Computed values

formula, system, method, remark, "net GPC (Nb, 300 °C) [atoms/nm²]", "net GPC (Si, 300 °C) [atoms/nm²]"
"thermal ALD of NbSi2 on Si-terminated NbSi2(10-12) from NbCl5, then SiH2Cl2", "doses: 10 Pa for 2 s then 100 Pa for 10 s, with 5 s purges", a mean-field microkinetic model on RPBE//rev-vdW-DF2 (worse than guessing on published processes), "this model missed its lab check; some by-products' volatility is assumed; saturation is unsure, as dense layers rebuild the surface; etching; that may be false, as this functional puts deposition too far uphill", -0.48, -0.95